Simulation summary

Nb6BeSn(221) in Pm-3, no. 200; r2SCAN; surface energy 1.9 J/m2
PbHg2F6(01-11) in P321, no. 150; r2SCAN; surface energy 0.3 J/m2
IrO3 in Fd-3m, (100) surface; r2SCAN; surface energy 0.4 J/m2
Ba4TiIr2O12 in P63mc, (10-12) surface; r2SCAN (remark: may be polar); surface energy 0.8 J/m2
Cu2MgZrS4 in I-4, (110) surface; r2SCAN; surface energy 0.6 J/m2
La5Ta2O12(10-1) in C2/m, no. 12; r2SCAN; surface energy 0.9 J/m2
Mn3Co in P4/mmm, (101) surface; r2SCAN; surface energy 2.2 J/m2
Cs4AgAu3(110) in Im-3m, no. 229; r2SCAN; surface energy 0.2 J/m2
WReC2(10-10) in P63/mmc, no. 194; r2SCAN; surface energy 3.2 J/m2
V4AlC4(100) in I4/m, no. 87; PBEsol; surface energy 2.1 J/m2
Mg3SbN(100) in Pm-3m, no. 221; r2SCAN (remark: may be polar); surface energy 1.2 J/m2
HfNbMn3Al(10-13) in P63mc, no. 186; r2SCAN; surface energy 2.3 J/m2
YSbSe(211) in P4/nmm, no. 129; r²SCAN+D4; surface energy 0.7 J/m2
Nb3Mn3AlSi2(11-21) in P-62m, no. 189; r2SCAN; surface energy 2.0 J/m2
FeCoNi4 in Pmmm, (101) surface; r2SCAN; surface energy 2.2 J/m2
Ba3GaAs3(210) in Pnma, no. 62; r2SCAN; surface energy 0.5 J/m2
Li3GeS2 in R-3m, (01-12) surface; r2SCAN; surface energy 0.5 J/m2
LiV7As8 in C2/m, (110) surface; r2SCAN; surface energy 1.3 J/m2
ScMo2Co3Ge3(100) in Imm2, no. 44, spin polarization neglected; r²SCAN+rVV10; surface energy 2.6 J/m2
SnPO3Cl3(001) in P-1, no. 2; r2SCAN; surface energy 0.0 J/m2
NaAlTe2(001) in C2, no. 5; r2SCAN; surface energy 0.1 J/m2
CsCl-type CsAu(211); r2SCAN; surface energy 0.2 J/m2
PdPb2Se(01-15) in R-3m, no. 166; r²SCAN+rVV10 (remark: perhaps lowered by a distortion); surface energy 0.5 J/m2
HfWSi(101) in Pnma, no. 62; r2SCAN; surface energy 2.6 J/m2
WO3(001) in P-421c, no. 114; r²SCAN+rVV10; surface energy 2.1 J/m2
TeO2(001) in Pnma, no. 62; r²SCAN+rVV10; surface energy 0.3 J/m2
Cu2Se3(111) in Fdd2, no. 43; r2SCAN; surface energy 0.1 J/m2
Sc3VO6(11-20) in R-3, no. 148; r2SCAN; surface energy 1.5 J/m2
CoPd5Si2(001) in P-1, no. 2; r2SCAN; surface energy 1.6 J/m2
Co2Pd4P(100) in P4/mmm, no. 123; r2SCAN; surface energy 1.6 J/m2
ordered Ba0.75Ca0.25O(031) in Amm2, no. 38; r2SCAN; surface energy 0.5 J/m2
HfNbMn3Fe(10-12) in P63mc, no. 186; r2SCAN; surface energy 2.4 J/m2